| Crystal | Symmetry | System | Theory | Distance from C to O (the nearest O) [Å] | Distance from C to Zn (the 2 nearest Zn) [Å] |
|---|---|---|---|---|---|
| wurtzite ZnO | P63mc | interstitial C, charge +1, 1 unpaired electron | r²SCAN | 1.22 | 2.04 |